Simulation summary

## BiTaS₂Se₂ (Cm, #8), +3% uniaxial strain along [010], other dimensions held
GGA-PBE results
theoretical electronic band gap: 0.00 eV